First-principles data

EuZrSe3 [Pnma] by DFT-r2SCAN -> net spin moment 0.00 μ_B/atom